Simulation summary

- monoclinic ZrO<sub>2</sub>, space group P21/c, film constrained in plane to the (101) net of the polar phase, biaxially strained by -1%, in its own energetically favored orientation: GGA-PBEsol (remark: not checked against measurements; the monoclinic phase is strongly distorted) ε<sub>r</sub>^S (static, mean) 33.7, static permittivity normal to the film (at fixed strain, with its long axis at about 45° to the film's normal, its twofold axis in the film's plane and the normal within its acute angle) 29.1, average high-frequency dielectric constant ε<sub>∞</sub> 5.30, minimum principal static dielectric constant (clamped, constant strain) 18.3, intermediate principal static κ at fixed strain 28.2, largest principal static dielectric constant at fixed strain 54.6
- interstitial Al atom in porous organosilicate glass (SiCOH) with two methyls per three Si atoms, +1 charge state, average over supercells: r²SCAN (remark: not checked against measurements; the glass is a bond-switching model) migration energy barrier to a distance of 10 Å, referenced to the lowest site 3.64 eV
- wurtzite AlN, Li–C defect pair (Li<sub>Al</sub>–C<sub>N</sub>), charge-state-specific ground-state geometry: HSE06 (remark: not checked against measurements) lowest eigenvalue of the elastic dipole tensor in charge state -1, with the Fermi level at the VBM (positive for lattice expansion) -4.0 eV, elastic dipole tensor, middle principal component, q = -1, E<sub>F</sub> at VBM, positive if the defect expands the lattice 16.1 eV, largest principal value of the elastic dipole tensor in charge state -1 with the Fermi level at the VBM (positive for lattice expansion) 16.1 eV
- Ru(0001) (clean surface), reaction [CH3S]* + Hf(NMe2)4 → NMe2* + [CH3S]Hf(NMe2)3 (Hf(NMe2)4 = tetrakis(dimethylamido)hafnium) at a full inhibitor layer of methanethiol (bound by MeSH → CH3S* + ½ H2; 6.3 per nm²), 1.57 nm² surface unit cell, gas-phase pressure of 10 Pa: transition-state theory on r2SCAN+rVV10 (remark: not checked against measurements; with estimated vibrations) log10 of the net turnover frequency in s⁻¹ at 150 °C, neglecting competing reactions -23.0, log10 of the net turnover frequency in s⁻¹ at 250 °C, neglecting competing reactions -19.8, log10 of the net turnover frequency in s⁻¹ at 350 °C, neglecting competing reactions -17.7